Computed values

Compound & Space group & Method & Result \\
\hline
La$_4$RhCu & P2$_1$/m & r2SCAN & V$_{zz}$ at the Rh nucleus -10.7 ×10²¹ V/m²; η$_Q$(Rh) 0.75; V$_{zz}$ at the Cu nucleus 5.40 ×10²¹ V/m²; η$_Q$(Cu) 0.32; Cu NQCC (absolute value) 28.7 MHz; highest nuclear quadrupole resonance frequency of copper 14.6 MHz \\
Bi$_2$MnTeO$_8$ & C2/m & r2SCAN+U & V$_{zz}$ at the Bi nucleus -7.38 ×10²¹ V/m²; η$_Q$(Bi) 0.33; Bi NQCC (absolute value) 75.3 MHz; highest nuclear quadrupole resonance frequency of bismuth 12.4 MHz; V$_{zz}$ at the Mn nucleus -6.20 ×10²¹ V/m²; η$_Q$(Mn) 0.79 \\
RbIrCl6 & R-3m & r2SCAN+rVV10 & V$_{zz}$ at the Ir nucleus -33.0 ×10²¹ V/m²; η$_Q$(Ir) 0.00 \\
La6Ru2RhAu & R3 & r2SCAN & V$_{zz}$ at the Au nucleus -16.9 ×10²¹ V/m²; η$_Q$(Au) 0.00; Au NQCC (absolute value) 224 MHz; highest nuclear quadrupole resonance frequency of gold 112 MHz \\
YIrAl$_4$ & Pmma & r2SCAN & V$_{zz}$ at the Ir nucleus -13.2 ×10²¹ V/m²; η$_Q$(Ir) 0.13; Ir NQCC (absolute value) 259 MHz; highest nuclear quadrupole resonance frequency of iridium 130 MHz \\
MgPtAl3 & Pnma & r2SCAN & V$_{zz}$ at the Pt nucleus -11.6 ×10²¹ V/m²; η$_Q$(Pt) 0.90 \\
Ca3Pd2Au2Ge4 & Immm & r2SCAN & V$_{zz}$ at the Au nucleus 34.9 ×10²¹ V/m²; η$_Q$(Au) 0.30 \\
La$_4$PtAl & P2$_1$/m & r2SCAN & V$_{zz}$ at the Pt nucleus -27.1 ×10²¹ V/m²; η$_Q$(Pt) 0.80 \\
Y$_2$PtSn$_4$ & Amm2 & r2SCAN & V$_{zz}$ at the Pt nucleus -1.35 ×10²¹ V/m²; η$_Q$(Pt) 0.87 \\
AuSn4SeS2 & P2/m & r2SCAN & V$_{zz}$ at the Au nucleus -15.0 ×10²¹ V/m²; η$_Q$(Au) 0.51; Au NQCC (absolute value) 198 MHz; highest nuclear quadrupole resonance frequency of gold 103 MHz \\
Ni$_6$Pt$_2$Sb & P$\bar{1}$ & r2SCAN & V$_{zz}$ at the Pt nucleus 7.52 ×10²¹ V/m²; η$_Q$(Pt) 0.50 \\
CsHgAuSe$_2$ & Cmme & r2SCAN+rVV10 & V$_{zz}$ at the Hg nucleus 6.19 ×10²¹ V/m²; η$_Q$(Hg) 0.26 \\
Ca$_2$AuZnN & P2$_1$/m & r2SCAN & V$_{zz}$ at the Au nucleus 28.9 ×10²¹ V/m²; η$_Q$(Au) 0.30; Au NQCC (absolute value) 383 MHz; highest nuclear quadrupole resonance frequency of gold 194 MHz \\
LaIrPt & Imma & r2SCAN & V$_{zz}$ at the Ir nucleus -21.3 ×10²¹ V/m²; η$_Q$(Ir) 0.03; Ir NQCC (absolute value) 421 MHz; highest nuclear quadrupole resonance frequency of iridium 210 MHz; V$_{zz}$ at the Pt nucleus -26.5 ×10²¹ V/m²; η$_Q$(Pt) 0.04 \\
Ni$_2$IrCu & Cmmm & r2SCAN & V$_{zz}$ at the Ir nucleus 2.42 ×10²¹ V/m²; η$_Q$(Ir) 0.51 \\
Rh6IrAl & P4/mmm & r2SCAN & V$_{zz}$ at the Ir nucleus 0.11 ×10²¹ V/m²; η$_Q$(Ir) 0.00; Ir NQCC (absolute value) 2.16 MHz; highest nuclear quadrupole resonance frequency of iridium 1.08 MHz \\
skutterudite iridium triphosphide & - & r2SCAN & V$_{zz}$ at the Ir nucleus -4.35 ×10²¹ V/m²; η$_Q$(Ir) 0.00; Ir NQCC (absolute value) 85.7 MHz; highest nuclear quadrupole resonance frequency of iridium 42.9 MHz \\
Hf2Pd9Pt & P4/mmm & r2SCAN & V$_{zz}$ at the Hf nucleus -0.94 ×10²¹ V/m²; Hf NQCC (absolute value) 76.4 MHz; highest nuclear quadrupole resonance frequency of hafnium 16.4 MHz; V$_{zz}$ at the Pt nucleus -5.25 ×10²¹ V/m²; η$_Q$(Pt) 0.00 \\
Y$_{10}$PtAl$_3$ & P6$_3$/mmc & r2SCAN & V$_{zz}$ at the Pt nucleus 50.6 ×10²¹ V/m²; η$_Q$(Pt) 0.00 \\
Sr$_2$Ca$_6$IrPd & Fm$\bar{3}$m & r2SCAN & V$_{zz}$ at the Sr nucleus 0.00 ×10²¹ V/m²; V$_{zz}$ at the Ca nucleus -4.24 ×10²¹ V/m²; η$_Q$(Ca) 0.00; Ca NQCC (absolute value) 4.18 MHz; highest nuclear quadrupole resonance frequency of calcium 0.896 MHz; V$_{zz}$ at the Ir nucleus 0.00 ×10²¹ V/m² \\
Sr$_4$PtAu & P4/mmm & r2SCAN & V$_{zz}$ at the Au nucleus -2.14 ×10²¹ V/m²; η$_Q$(Au) 0.00; Au NQCC (absolute value) 28.3 MHz; highest nuclear quadrupole resonance frequency of gold 14.1 MHz \\
Sc$_4$NiIr$_2$ & R$\bar{3}$m & r2SCAN & V$_{zz}$ at the Ir nucleus -1.20 ×10²¹ V/m²; η$_Q$(Ir) 0.00 \\
LaIrPdP$_2$ & P4/nmm & r2SCAN & V$_{zz}$ at the Ir nucleus -7.35 ×10²¹ V/m²; η$_Q$(Ir) 0.00 \\
MnAu$_6$Zn$_8$ & R$\bar{3}$ & r2SCAN & V$_{zz}$ at the Au nucleus -7.77 ×10²¹ V/m²; η$_Q$(Au) 0.38 \\
SrTiIr & P4/nmm & r2SCAN & V$_{zz}$ at the Ir nucleus -12.5 ×10²¹ V/m²; η$_Q$(Ir) 0.00; Ir NQCC (absolute value) 247 MHz; highest nuclear quadrupole resonance frequency of iridium 124 MHz \\
Ca$_5$Al$_2$Sb & I4/mcm & r2SCAN & V$_{zz}$ at the Al nucleus 1.80 ×10²¹ V/m²; η$_Q$(Al) 0.66; Al NQCC (absolute value) 6.39 MHz; highest nuclear quadrupole resonance frequency of aluminum 1.79 MHz; V$_{zz}$ at the Sb nucleus -0.11 ×10²¹ V/m²; η$_Q$(Sb) 0.00 \\
Tm$_5$Ir$_4$Si$_{10}$ & P4/mbm & r2SCAN & V$_{zz}$ at the Ir nucleus -8.49 ×10²¹ V/m²; η$_Q$(Ir) 0.48; Ir NQCC (absolute value) 167 MHz; highest nuclear quadrupole resonance frequency of iridium 86.9 MHz \\
V$_6$Ru$_5$Ir & P2/m & r2SCAN & V$_{zz}$ at the Ir nucleus -5.75 ×10²¹ V/m²; η$_Q$(Ir) 0.99; Ir NQCC (absolute value) 113 MHz; highest nuclear quadrupole resonance frequency of iridium 65.2 MHz \\
IrZnBa3O6 & C2/c & r2SCAN & V$_{zz}$ at the Ir nucleus 23.6 ×10²¹ V/m²; η$_Q$(Ir) 0.97 \\
Mg$_4$IrAg$_3$ & P4/mmm & r2SCAN & V$_{zz}$ at the Ir nucleus 8.80 ×10²¹ V/m²; η$_Q$(Ir) 0.00; Ir NQCC (absolute value) 174 MHz; highest nuclear quadrupole resonance frequency of iridium 86.8 MHz \\
LiSr$_3$IrO$_6$ & C2/c & r2SCAN & V$_{zz}$ at the Ir nucleus 23.5 ×10²¹ V/m²; η$_Q$(Ir) 0.25 \\
PdAuGe$_2$ & P2$_1$/m & r2SCAN & V$_{zz}$ at the Au nucleus 7.46 ×10²¹ V/m²; η$_Q$(Au) 0.63 \\